At the DFT (r2SCAN) level, Cr8P5 (space group Amm2) shows a stiffness matrix element C11 of 168 GPa, a stiffness matrix element C12 of 51.5 GPa, a stiffness matrix element C13 of 51.4 GPa, a stiffness matrix element C22 of 162 GPa, a stiffness matrix element C23 of 35.8 GPa and a stiffness matrix element C33 of 172 GPa. At the DFT (r2SCAN) level, tetragonal intermetallic Mg2Pd2Sn (space group #127) shows a stiffness matrix element C11 of 144 GPa, a stiffness matrix element C12 of 76.6 GPa, a stiffness matrix element C13 of 77.7 GPa, a stiffness matrix element C33 of 91.4 GPa, a stiffness matrix element C44 of 51.2 GPa and a stiffness matrix element C66 of 27.3 GPa.